Calculations on InScN$_2$ (space group R-3m) ((0001) biaxial strain, ε = +1.2%) with PBE yield a calculated E$_g$ of 1.97 eV.

Calculations on AlInN$_2$ (space group P3m1) (-3% [0001] uniaxial strain) with HSE06 yield a calculated E$_g$ of 1.93 eV. In the lab, Al0.5In0.5N (alloy, wurtzite, P63mc) shows an optical gap of 2.56 eV (film, sputtered on sapphire, degenerate n-type 10^20-10^21 cm-3, Burstein-Moss shifted).

With PBE, we obtain for Zn$_2$STe (space group P-4m2) a calculated E$_g$ of 0.92 eV. Experiment gives ZnS0.5Te0.5 (alloy) a band gap of 2.36 eV.

With PBE0@PBE, we obtain for SiGe (space group P-3m1) a calculated E$_g$ of 1.32 eV. In experiments on Si0.5Ge0.5 (alloy, amorphous), the optical gap is 1.45 eV (film, hydrogenated a-Si,Ge:H, about 50 at.% Ge, glow discharge, Tauc plot).